magnesium oxide (space group Fm3̄m, no. 225), N_O–V_O, spin-1/2 center with charge +2 and roughly C2 symmetry by r2SCAN on HSE06 geometries -> spin population summed over all Mg atoms 0.04 electrons, spin population summed over all N atoms 0.78 electrons, spin population summed over all O atoms 0.18 electrons